First-principles data

Calculations on Sr2CaSbO6 (C2/m) with r2SCAN yield a spin-wave stiffness constant D of 634 meV Å² and an exchange stiffness constant A_ex of 1.8 pJ/m.
With r2SCAN, we obtain for B2 VRu a spin-wave stiffness constant D of 1560 meV Å² and an exchange stiffness constant A_ex of 19 pJ/m.
With r2SCAN, we obtain for Ta2VRu (Fm-3m) a spin-wave stiffness constant D of 1170 meV Å² and an exchange stiffness constant A_ex of 6.3 pJ/m.
Calculations on HfCoIr (Imma) with r2SCAN yield a spin-wave stiffness constant D of 607 meV Å² and an exchange stiffness constant A_ex of 9.6 pJ/m.
Calculations on Rb2K2F5 (Cmce) with r2SCAN yield a spin-wave stiffness constant D of 126 meV Å² and an exchange stiffness constant A_ex of 0.29 pJ/m.
Calculations on Ni(O2)F (C222_1) with r2SCAN yield a spin-wave stiffness constant D of 506 meV Å² and an exchange stiffness constant A_ex of 5.1 pJ/m.
With r2SCAN, we obtain for Ba2LaPdO6 (Fm-3m) a spin-wave stiffness constant D of 646 meV Å² and an exchange stiffness constant A_ex of 1.6 pJ/m.
Calculations on Rb3Li2F6 (Fmmm) with r2SCAN yield a spin-wave stiffness constant D of 114 meV Å² and an exchange stiffness constant A_ex of 0.26 pJ/m.